Simulation summary

Formula, Space group, Case, Method, Remark, Result
MgGa2SiN4, Pmm2, -, HISS, -, calculated smallest direct gap 3.900 eV
CuAuO2, R-3m, -, PBEsol, -, density 8.668 g/cm³; mean distance to the nearest neighbour 1.886 Å; lattice constant a 3.479 Å; lattice constant c 16.04 Å; mean distance from the Au site to its 6 nearest neighbours 2.197 Å
W3NbRh2, Fmm2, -, r2SCAN+SOC, -, density of states within about 0.2 eV of the Fermi level 0.911 states/eV per atom
chalcopyrite beryllium silicon nitride, -, "+1.5% biaxial strain in the (100) plane, other dimensions held", HSE06, -, calculated band gap 4.89 eV
VMo3N4, P-6m2, -, r2SCAN, -, density of states within about 0.2 eV of the Fermi level 0.348 states/eV per atom
ScTi5Ru2Al4, I4mm, -, PBEsol, -, formation energy -0.44 eV/atom
Ba2CrSbO6, Fm-3m, +0.75% biaxial strain in the (111) plane, PBE0, without LO-TO splitting, highest zone-center phonon frequency 753 cm-1
NaCuS, P4/nmm, -, r2SCAN, -, hole mass (harmonic mean over directions) 0.563 m_e